r2SCAN+rVV10 gives Sc4Bi2O (No. 139) a magnetization M of 0.00 Bohr magnetons per atom.